Calculated properties

Task: estimate the Boltzmann equation in PET-MAD, on a structure that the potential relaxed and DFT didn't result for hexagonal CsZn₂ScO₄ (P6₃/mmc) (temperature: 300).
Answer: average κ_L at room temperature (MLIP, BTE) 8.84 W/mK, maximum directional lattice thermal conductivity κ_lat at room temperature (BTE with MLIP force constants) 9.29 W/mK, smallest principal value of the MLIP-based BTE lattice thermal conductivity tensor at room temperature 7.93 W/mK, MLIP-based Boltzmann-transport lattice thermal conductivity anisotropy (highest/lowest direction) at room temperature 1.17, Tr(κ_L)/3 of the isotope-pure crystal at room temperature from the phonon Boltzmann equation with an ML interatomic potential 8.94 W/mK and average phonon broadening relative to mode frequency at room temperature from the BTE with a machine-learning force field 2.54 %